We ran ωB97M-V//r2SCAN+rVV10 on the reaction Si* + 2 In(CH3)3(g) → [2 In in Si's place, with 2 CH3 adsorbed]* + Si(CH3)4(g) at a top Si atom (originally bonded to 4 O) on amorphous SiO<sub>2</sub> containing 1.4 free OH per nm² (cell area 1.45 nm²) (remark: not checked against measurements; a state may be metastable; another Si also takes a fifth neighbour, which the equation doesn't show; one patch of a glass that a learned potential made; the site is in a strained three-membered ring; the surface is metastable, as it has a lower form) and found that its reaction energy of the conversion is -1.76 eV.
When 3C-SiC (F-43m) with Se on 1.56% of the C sites (7.6×10²⁰ cm⁻³) (periodic array of neutral dopants, at the undoped r2SCAN lattice, no spin-orbit coupling) is calculated with HSE06 on r2SCAN geometries (remark: this method missed its lab check), the electron optical mass is 0.352 m₀ and the bare free-carrier plasmon energy is 2.43 eV.
We ran DD-r2SCAN on Ni<sub>Ge</sub> in rutile germanium(IV) oxide (space group P4<sub>2</sub>/mnm, No. 136) (net magnetization 1 μB (q = -1), 2 μB (q = -2)) (remark: a lower electronic state was found; such values missed their lab check) and found that its photon energy of vertical emission on electron capture at charge -1, if radiative is 1.43 eV, its vertical electron photoionization energy of the defect in charge state -2 is 3.64 eV, its photon energy of vertical emission on hole capture at charge -2, if radiative is 1.36 eV and its vertical absorption energy for exciting a valence band electron to the defect at charge -1 is 3.57 eV.
We ran r²SCAN on an O atom (bonded to 4 Zn; 3.71 Å from the defect) at an O vacancy with one H 4.6 Å away (charge -1; as H on metal; the missing O was bonded to 3 In and 1 Zn; the metals nearest to the vacant site are In at 1.7 Å, In at 2.3 Å, In at 2.5 Å, In at 2.5 Å and Zn at 3.5 Å) in amorphous In-Zn oxide (In:Zn = 1:1) (remark: not checked against measurements; a learned potential made the glass; it may ionize in a larger cell; metals trap two of the electrons, and in HSE06 such forms are almost never as stable as charge +1; without the cell's charged background, about 0.2 eV higher per unit of positive charge; with the core hole its sign may differ) and found that its initial-state chemical shift of the O 1s binding energy from its mean in the defect-free film is -0.61 eV and its initial-state O 1s core-level shift (CLS) from the same atom's binding energy in the pristine structure is -0.36 eV.
We ran PBE0-D3(BJ) on r2SCAN+rVV10 geometries on the reaction Si-O + CH3OH → Si-OCH3 + H-O of one molecule with one Si-O bond in HfSiO<sub>4</sub> glass (one representative site: d(Si–O) = 1.66 Å, attacked Si neighbors 4 O, leaving O neighbors 1 Si + 2 Hf, ∠Si–O–X = 100°, 101° from this bond) (remark: a learned potential made the glass; the highest of 2 saddles; a higher saddle may lie on the way) and found that its computed zone-center band gap of the transition-state supercell is 6.50 eV.
When cleavage along the (111) plane of BAs (boron monoarsenide) (space group F-43m, No. 216) (fracture surfaces ending in B and As layers respectively, originally 2.07 Å apart) is calculated with PBEsol on rescaled r2SCAN geometries (remark: not checked against measurements), the ideal cleavage strength (rigid separation, estimated at the opening where the r2SCAN stress peaks) is 31.8 GPa.
We ran HSE06 ΔSCF on r2SCAN geometries on a Si<sub>Hf</sub>-Cu<sub>i</sub> pair in monoclinic hafnium(IV) oxide (space group P2<sub>1</sub>/c, No. 14) (charge +3, atom: Si with 5 O at 1.65 to 1.86 Å and 1 Cu at 2.55 Å, part of the defect) (remark: such values missed their lab check; the frozen core may make Si's shifts 10 to 20% too large) and found that its Si 2p core-level binding energy shift relative to substitutional Si on the Hf site in charge state 0 is 0.96 eV.
When F on O's site next to Hf on Al's site in α-Al2O3 (space group R-3c) (charge +1, spin 1/2, about C1 symmetry, nucleus: Al with 5 O at 1.77 to 2.03 Å, 2.8 Å from the atom with the most spin) is calculated with PBEsol on HSE06 geometries, the atomic spin population (Voronoi partitioning) is 0.134 electrons.
When the reaction cyclo[CH2CH2CH2CH2CH2CH2CH2CH2]* → cyclo[CH2CH2CH2CH2CH2CH2CH2CH]* + H* on Pt(111) is calculated with rev-vdW-DF2 (remark: not checked against measurements), the energy change of the surface reaction, each species adsorbed on its own is -0.06 eV.
We ran HSE on a P<sub>Si</sub>-V<sub>Si</sub> pair in zinc-blende carborundum (3C polytype, charge -1, spin 1, about Cs symmetry, nucleus: Si with 4 C at 1.82 to 1.91 Å, 1.82 Å from the atom with the most spin, mean of 2 alike) (remark: the isotropic part lacks core polarization) and found that its ²⁹Si isotropic hf coupling (A<sub>xx</sub> + A<sub>yy</sub> + A<sub>zz</sub>)/3 is 13.2 MHz and its ²⁹Si dipolar hyperfine coupling T (A∥ = a<sub>iso</sub> + 2T) is 0.13 MHz.
We ran PBEsol on HSE06 geometries on a Si dangling bond (backed by three Si) with N in place of the Si (charge 0; 1.8 Å into the Si from the interface; nearest its centre are N at 0.0 Å, Si at 1.8 Å and Si at 1.8 Å) in a stack of nitrided Si(001)/SiO<sub>2</sub> stack (remark: atoms' shifts narrowly missed their lab check; one small model of the interface) and found that its initial-state Si 2p BE shift due to the defect for the atom with the 3rd highest of 3 distinct values 1.8 Å from its center is 0.60 eV, its initial-state Si 2p core-level shift (CLS) in binding energy due to the defect for a single atom at 1.8 Å from its centre (2nd highest in value of 3 inequivalent sites there) is 0.78 eV, its defect-induced chemical shift of the silicon 2p binding energy (initial state, one atom, highest value among 3 environments at 1.8 Å from the defect centre) is 0.89 eV, its defect-induced Si 2p core-level binding-energy shift without final-state effects, for an individual atom 3.1 Å from the defect centre is -0.13 eV, its defect-induced Si 2p core-level binding-energy shift without final-state effects, for an individual atom 3.2 Å from the defect centre is -0.15 eV and its defect-induced N 1s core-level binding-energy shift without final-state effects, for an individual atom 3.2 Å from the defect centre is 0.15 eV.
We ran r2SCAN+rVV10 on monoclinic ZrO<sub>2</sub> (P21/c) alloyed with Ge and Sn at 3.12% and 3.12% of the metal sites, respectively (fully relaxed, single Zr<sub>30</sub>GeSnO<sub>64</sub> SQS) (remark: not checked against measurements) and found that its orientationally averaged ε<sub>∞</sub> is 4.84.